DFT results

crystal	symmetry	system	method	remark	result
Cd4BeSeTe4	No. 119	-	HSE	-	calculated density 5.579 g cm⁻³; ⟨dNN⟩ 2.689 Å; lattice parameter a 4.412 Å; unit-cell parameter c 32.05 Å; average distance from the Be site to its 4 nearest neighbors 2.541 Å
Ti4NbWAl6	No. 12	-	PET-OMat-S (machine-learned potential)	-	bulk modulus B0 126 GPa
Y2Mn2FeCoGe4	No. 21	-	r²SCAN	-	ΔHf -0.55 eV atom⁻¹
RbCa2Cl5	No. 71	-	HSE	-	calculated minimum direct band gap 6.149 eV
Hf2ZrGa3Al6	No. 69	-	GGA-PBEsol	-	density of states N(E) averaged over approximately EF ± 0.4 eV 0.314 states/eV per atom
CaSnO2S	No. 99	-	GGA-PBEsol	without LO-TO splitting	maximum zone-center phonon frequency (no LO-TO splitting) 569 cm-1
TiZrS3Se	Cm	on the lattice of HfZrS3Se	r²SCAN+D3(BJ)-ATM	-	calculated band gap Eg 0.73 eV
Ga3BN2P2	No. 115	-	BEEF-vdW	doubtful: the gap is so narrow that the bands may be inverted	CBM effective mass 0.12 m_0